According to PBE+U, FeGaF6 (space group Imma) has a formation energy of -2.78 eV per atom.